Crystal & Theory & Remark & Reaction energy for dissociation at 0 K [eV] \\
\hline
the gas-phase dissociation CFI2⁻ → CFI + I⁻ & ωB97M-V//ωB97X-D3(BJ) & not checked against measurements & 0.88 \\
unimolecular decomposition CBrI⁻ → Br + CI⁻ in vacuum & ωB97M-V//ωB97X-D3(BJ) & not checked against measurements & 2.99 \\
gas-phase dissociation AlMe2(StBu)⁻ → AlMe(StBu)⁻ + CH3 & ωB97M-V//ωB97X-D3(BJ) & not checked against measurements & 2.15 \\
gas-phase dissociation YEtCl2⁺ → YEtCl⁺ (rearranged) + Cl & ωB97M-V//ωB97X-D3(BJ) & not checked against measurements & 3.18 \\
gas-phase dissociation SnMe(OH)2⁻ → Sn(OH)2⁻ + CH3 & ωB97M-V//ωB97X-D3(BJ) & not checked against measurements & 2.56 \\
the gas-phase dissociation IrCl(PF3)2⁺ → IrCl(PF3) + PF3⁺ & ωB97M-V//ωB97X-D3(BJ) & not checked against measurements; includes a large, rough spin-orbit shift & 4.85 \\
the gas-phase dissociation YCl2(NCO)⁻ → YCl2⁻ + NCO & ωB97M-V//ωB97X-D3(BJ) & not checked against measurements & 5.23 \\
gas-phase dissociation InF3(PMe3)⁺ (in loosely held pieces) → InF3⁺ + PMe3 & ωB97M-V//ωB97X-D3(BJ) & not checked against measurements & 5.57 \\
dissociation of MoH$_{2}$Cl$_{3}$⁻ into MoH$_{2}$Cl$_{2}$ and Cl⁻ in the gas phase & ωB97M-V//ωB97X-D3(BJ) & not checked against measurements & 2.34 \\
gas-phase dissociation GeCl(NMe2)⁻ → Ge(NMe2)⁻ + Cl & ωB97M-V//ωB97X-D3(BJ) & not checked against measurements; a ground state's spin is unsure & 4.49 \\
dissociation of WOI⁻ into WI and O⁻ in the gas phase & ωB97M-V//ωB97X-D3(BJ) & not checked against measurements; a ground state's spin is unsure & 7.92 \\
dissociation of gaseous Si(SiH$_{3}$)F⁺ into Si(SiH$_{3}$) and F⁺ & ωB97M-V//ωB97X-D3(BJ) & not checked against measurements & 15.27 \\
dissociation of SiOF(OH)⁻ into SiF(OH) and O⁻ in the gas phase & ωB97M-V//ωB97X-D3(BJ) & not checked against measurements & 4.86 \\
loss of a neutral Mn atom from gaseous MnO⁺ to give O⁺ & ωB97M-V//ωB97X-D3(BJ) & not checked against measurements; spin-contaminated & 8.80 \\
the gas-phase dissociation Al(NMe3)⁺ → Al⁺ + NMe3 & ωB97M-V//ωB97X-D3(BJ) & not checked against measurements; unsure, as CCSD(T) disagrees & 1.83 \\
gas-phase dissociation MoOCl(NEt2)⁻ → MoOCl + NEt2⁻ & ωB97M-V//ωB97X-D3(BJ) & not checked against measurements & 4.08 \\
dissociation of gaseous Si$_{3}$H$_{8}$⁺ into SiH(SiH$_{3}$)$_{2}$ and H⁺ & ωB97M-V//ωB97X-D3(BJ) & not checked against measurements & 8.01 \\
gas-phase dissociation ScCl2(OEt)⁻ → ScCl2 + OEt⁻ & ωB97M-V//ωB97X-D3(BJ) & not checked against measurements; unsure, as CCSD(T) disagrees & 4.65 \\
dissociation of AlOCl⁻ into AlO and Cl⁻ in the gas phase & ωB97M-V//ωB97X-D3(BJ) & not checked against measurements & 2.40 \\
gas-phase dissociation GeMe3(O2CH)⁺ → GeMe3 + O2CH⁺ (rearranged) & ωB97M-V//ωB97X-D3(BJ) & not checked against measurements & 2.93 \\
dissociation of BF$_{2}$Br⁻ into BF$_{2}$ and Br⁻ in the gas phase & ωB97M-V//ωB97X-D3(BJ) & not checked against measurements; the ion is at best metastable & 1.15 \\
gas-phase dissociation RuH4⁺ (rearranged) → RuH3⁺ (rearranged) + H & ωB97M-V//ωB97X-D3(BJ) & not checked against measurements & 2.76 \\
gas-phase dissociation SiH3(CH2tBu)⁺ → SiH3⁺ + CH2tBu & ωB97M-V//ωB97X-D3(BJ) & not checked against measurements & 2.22 \\
gas-phase dissociation VCl3(OEt)⁺ → VCl3 + OEt⁺ (rearranged) & ωB97M-V//ωB97X-D3(BJ) & not checked against measurements & 0.63 \\